crystal; space group; system; theory; remark; result
Ti5Si2C3; R-3m; -; r2SCAN meta-GGA; -; B_0 185 GPa
Cu3Cr2F17; C2/m; element: Cr; r2SCAN+U+V; -; "mean r2SCAN linear-response U 5.77 eV; average metal–ligand intersite Hubbard V from linear response (r2SCAN) 1.01 eV"
MgTi2Se3; P63/mmc; -; r2SCAN meta-GGA; -; enthalpy of formation -1.25 eV/atom
Zr2NiAs2; P63/mmc; -; r2SCAN meta-GGA; -; B_0 147 GPa
MoPt3P5; Pca21; -; r2SCAN+rVV10; -; mean atomic volume 15.5 Å3/atom
CrMnFeC; Pna21; (2 1 0) surface; r2SCAN meta-GGA; -; vacuum work function 4.40 eV
Ca3YTiNb3O12; Pc; double counting: following, bands: pbesol, kelvin: 600; PBEsol+DMFT at 600 K, paramagnetic; with its metals' d counts shifted unequally; "mass renormalisation factor within DMFT 1.65; Sommerfeld parameter γ per f.u. in dynamical mean-field theory (DMFT) 39.9 mJ/(mol K²)"
LiNb2O4; Pnnm; -; r2SCAN meta-GGA; the magnetic order is undecided; net magnetic moment μ 0.03 Bohr magnetons per atom